First-principles data

MoSI (F-43m) by r2SCAN with spin-orbit coupling => r²SCAN valence-band split-off gap Δ_so 0.020 eV, VBM spin splitting (r2SCAN) 1 meV, r2SCAN spin splitting at the conduction band minimum 0.000 meV, Rashba parameter at the conduction band minimum (r2SCAN) 0.04 eV Å, r2SCAN VBM valley splitting 0.000 meV
Sc2ZnS4 thiospinel by r2SCAN with spin-orbit coupling => r²SCAN valence-band split-off gap Δ_so 0.089 eV, VBM spin splitting (r2SCAN) 0.000 meV, r2SCAN-calculated Rashba SOC parameter α of the VB edge 0.00 eV Å, r2SCAN spin splitting at the conduction band minimum 0.000 meV, Rashba parameter at the conduction band minimum (r2SCAN) 0.00 eV Å
LaPbNaI3Br3 (P3) by r2SCAN with spin-orbit coupling => r²SCAN valence-band split-off gap Δ_so 0.426 eV, VBM spin splitting (r2SCAN) 9 meV, r2SCAN-calculated Rashba SOC parameter α of the VB edge 0.07 eV Å, fraction of the valence-band-edge spin texture along a single axis (r2SCAN) 100 %, r2SCAN spin splitting at the conduction band minimum 222 meV
RhK3H6F12 (R-3) by r2SCAN with spin-orbit coupling => r²SCAN valence-band split-off gap Δ_so 0.237 eV, VBM spin splitting (r2SCAN) 0.000 meV, r2SCAN-calculated Rashba SOC parameter α of the VB edge 0.00 eV Å, r2SCAN spin splitting at the conduction band minimum 0.000 meV, Rashba parameter at the conduction band minimum (r2SCAN) 0.00 eV Å